{"formula": "F-43m 3C-SiC with P impurities filling 3.12% of the C sites (N_P = 1.5×10²¹ cm⁻³)", "case": "non-SOC calculation, ordered array of neutral impurities, host at its undoped r2SCAN lattice constants", "xc": "DFT-r2SCAN", "remark": "the same calculation in HSE06 missed its lab check", "calculated Δ(EC − EV) of the pristine host with the same density n of jellium-compensated electrons [eV]": -0.013, "optical effective mass m*_opt of the dopant-free host with as many extra electrons and a uniform neutralizing background [m0]": 0.371, "unscreened plasma frequency of the undoped host with the same number of electrons in a jellium background [eV]": 2.37}
{"formula": "reaction Ru(acac)3* → Ru(CH3C(O)CHC(CH2)O)(acac)2* + H* on Ru(0001) precovered with 1.3 acac per nm²", "case": "1.59 nm² cell, acac: acetylacetonate", "xc": "r2SCAN+rVV10//rev-vdW-DF2", "remark": "the same calculation in rev-vdW-DF2 missed its lab check on clean surfaces' barriers", "forward barrier Ea,fwd, referenced to the adsorbed reactant [eV]": 0.09, "ΔΔE_TS (covered − clean, each vs. gas phase) [eV]": 0.85}